ordered W0.8Mo0.2 (I4/m, No. 87) by DFT-r2SCAN => resistivity–mean free path product along the worst axis 8.90 ×10⁻¹⁶ Ω m²
intermetallic TiIrIn (C2/m, No. 12) by DFT-r2SCAN => resistivity–mean free path product along the worst axis 16.9 ×10⁻¹⁶ Ω m²
intermetallic Nb4MoRu (P4/mmm, No. 123) by DFT-r2SCAN => resistivity–mean free path product along the worst axis 18.3 ×10⁻¹⁶ Ω m²
intermetallic TiZn6 (R-3m, No. 166) by DFT-r2SCAN => resistivity–mean free path product along the worst axis 14.8 ×10⁻¹⁶ Ω m²
SnTe2 (I4/mmm) by r2SCAN+rVV10 => resistivity–mean free path product along the worst axis 346 ×10⁻¹⁶ Ω m²
intermetallic SrScZrPt2 (I-4m2, No. 119) by DFT-r2SCAN => resistivity–mean free path product along the worst axis 20.6 ×10⁻¹⁶ Ω m²
Sc3Zn2In4 (C2/m) by DFT-r2SCAN => resistivity–mean free path product along the worst axis 19.5 ×10⁻¹⁶ Ω m²
Sr2AgGa (P4/mmm) by DFT-r2SCAN => resistivity–mean free path product along the worst axis 16.0 ×10⁻¹⁶ Ω m²
YPd2Cu (I4/mmm) by DFT-r2SCAN => resistivity–mean free path product along the worst axis 17.4 ×10⁻¹⁶ Ω m²
intermetallic YZn3 (Pnma, No. 62) by DFT-r2SCAN => resistivity–mean free path product along the worst axis 25.3 ×10⁻¹⁶ Ω m²
intermetallic RhPdPt (Pmmn, No. 59) by DFT-r2SCAN => resistivity–mean free path product along the worst axis 6.63 ×10⁻¹⁶ Ω m²
MgSc5N6 (magnesium scandium nitride) (C2/m, No. 12) by DFT-r2SCAN => resistivity–mean free path product along the worst axis 22.8 ×10⁻¹⁶ Ω m²
intermetallic YSc2Pt2In3 (Amm2, No. 38) by DFT-r2SCAN => resistivity–mean free path product along the worst axis 26.3 ×10⁻¹⁶ Ω m²
Sr2InGe (strontium indium germanide) (P21/m, No. 11) by DFT-r2SCAN => resistivity–mean free path product along the worst axis 115 ×10⁻¹⁶ Ω m²
intermetallic Y5Mg4Ag (P4/mmm, No. 123) by DFT-r2SCAN => resistivity–mean free path product along the worst axis 20.4 ×10⁻¹⁶ Ω m², transport spin polarisation -3 %
intermetallic NdPdZn (P-62m, No. 189) by DFT-r2SCAN => resistivity–mean free path product along the worst axis 22.6 ×10⁻¹⁶ Ω m²